Computed values

r²SCAN run on Sc2B3N5 (P21/c) finished: cell volume per atom = 9.8 Å³ per atom